Computed values

Ac4Cu4O4Se3S (I4mm) / HSE06 hybrid DFT / energy of mixing from AcCuOS and AcCuOSe in the P4/nmm structure 0.443 meV/atom